According to PBEsol, the band of the antisymmetric Ir-C stretch of CH bonded to two C and Ir (mixed with the skeletal bend at CH bonded to two C and Ir; one mode per cell) at the reacting site after the step O-H* + Ir(MeCp)(chd) → O-Ir(chd)* + MeCpH (chd = 1,3-cyclohexadiene) on alpha-cristobalite SiO₂ (101) surface carrying 4.9 × 10¹⁴ single silanols/cm² (cell covering 1.6 square nanometres) (remark: the product may have lower forms) has a mean length of the stretching bonds of 2.074 Å.
At the PBEsol level, the band of the Ga-O stretch of O bonded to Ga, In and Zn (mixed with the Zn-O stretch of O bonded to two Ga and two Zn; one mode per cell) at the reacting site after the step O-H* + ZnEt2 → O-ZnEt* + C2H6 on InGaZnO₄ (amorphous, surface OH: 6.9 nm⁻²) (cell covering 1.2 square nanometres) (remark: one small patch, and a learned potential made the glass; the product may have lower forms) shows a mean length of the stretching bonds of 1.902 Å.
At the r²SCAN+rVV10 level, the band of the C-C stretch of CH3 bonded to C (mixed with the N-C stretch of CH3 bonded to N; the higher in wavenumber of 2 such; 2 modes per cell) at the reacting site before the step N-Hf(NH2)(NEtMe)2* + NH3 → N-Hf(NH2)2(NEtMe)* + HNEtMe (earlier: Hf(NEtMe)4 binds at N-H and loses NEtMe as HNEtMe, then NH3 replaces the grafted group's NEtMe with NH2, releasing HNEtMe) on β-phase Si₃N₄ (0001) surface with areal densities of 6.0 NH₂/nm² and 6.0 NH/nm² (cell covering 1.5 square nanometres) shows a mean length of the stretching bonds of 1.522 Å, a Cartesian force constant between the bond's two atoms (along the bond) of 18.2 eV/Å² and a share of the named motion in the band of 35 %.